Simulation summary

compound, space group, theory, phonon-limited electrical resistivity at 300 K including spin-orbit coupling [micro-ohm cm], "electron λ_mfp (300 K, with SOC) [nm]"
trigonal Hf6C, P-3m1, "phonons alone in PBEsol, at 300 K, with spin-orbit coupling", 42.42, 4.5
tetragonal Y2Pt2In, P4/mbm, "phonons alone in PBEsol, at 300 K, with spin-orbit coupling", 47.56, 4.1